DFT results

| crystal | space group | functional | result |
|---|---|---|---|
| CaPdAl | Pbcm, #57 | r2SCAN meta-GGA | resistivity times mean free path along worst axis 43.6 ×10⁻¹⁶ Ω m² |
| Ba$_{4}$Mg$_{3}$Zn | Pmm2, #25 | r2SCAN meta-GGA | resistivity times mean free path along worst axis 114 ×10⁻¹⁶ Ω m²; spin polarisation of current -4 % |
| Mn3Pt7 | C2/m | r2SCAN meta-GGA | resistivity times mean free path along worst axis 20.0 ×10⁻¹⁶ Ω m² |
| Sr3Cu8Zn3 | Immm | r2SCAN meta-GGA | resistivity times mean free path along worst axis 39.4 ×10⁻¹⁶ Ω m² |
| SrAg$_{9}$Zn$_{2}$ | I4$_{1}$/amd, #141 | r2SCAN meta-GGA | resistivity times mean free path along worst axis 22.1 ×10⁻¹⁶ Ω m² |
| Y2HfFe9 | R-3m | r2SCAN meta-GGA | resistivity times mean free path along worst axis 26.7 ×10⁻¹⁶ Ω m²; spin polarisation of current 39 % |
| Mg$_{2}$TiNbN$_{4}$ | P2/m, #10 | r2SCAN meta-GGA | resistivity times mean free path along worst axis 28.8 ×10⁻¹⁶ Ω m² |
| NiPt$_{2}$ | P2$_{1}$/c, #14 | r2SCAN meta-GGA | resistivity times mean free path along worst axis 11.9 ×10⁻¹⁶ Ω m²; spin polarisation of current 41 % |
| Ta$_{2}$PtS$_{7}$ | C2/m, #12 | r2SCAN+rVV10 | resistivity times mean free path along worst axis 788 ×10⁻¹⁶ Ω m² |
| Sr$_{2}$Ir$_{3}$Zn$_{9}$ | C2/c, #15 | r2SCAN meta-GGA | resistivity times mean free path along worst axis 24.9 ×10⁻¹⁶ Ω m² |
| Pt$_{2}$O$_{2}$F$_{3}$ | C2/c, #15 | r2SCAN meta-GGA | resistivity times mean free path along worst axis 452 ×10⁻¹⁶ Ω m² |
| Sc$_{6}$Pt$_{2}$S | P2$_{1}$/c, #14 | r2SCAN meta-GGA | resistivity times mean free path along worst axis 42.3 ×10⁻¹⁶ Ω m²; spin polarisation of current -17 % |
| Y$_{6}$CoGa$_{2}$ | P-62m, #189 | r2SCAN meta-GGA | resistivity times mean free path along worst axis 57.7 ×10⁻¹⁶ Ω m²; spin polarisation of current 7 % |
| Rh$_{5}$Ir$_{4}$ | I4/mmm, #139 | r2SCAN meta-GGA | resistivity times mean free path along worst axis 5.07 ×10⁻¹⁶ Ω m² |
| Zr6Mn7 | C2/m | r2SCAN meta-GGA | resistivity times mean free path along worst axis 27.1 ×10⁻¹⁶ Ω m²; spin polarisation of current 3 % |
| Ca2Pd3ZnGe4 | P-4m2 | r2SCAN meta-GGA | resistivity times mean free path along worst axis 23.3 ×10⁻¹⁶ Ω m² |